Within RPBE, ordinary Ge–Ge bond in the vicinity of the Ge(001)/GeO2 interface (1.1 Å into the Ge from interface 1, total charge 0, reaction: Ge-Ge + HCl → Ge-Cl + H-Ge) (remark: one path at one site in one model; may include a change elsewhere in the stack; an end point may not be fully relaxed; not checked against measurements) is found to have an energy of the initial state with respect to the neutral site plus free HCl of 1.30 eV and an apparent reaction barrier measured from the isolated neutral site and gaseous HCl of 3.01 eV.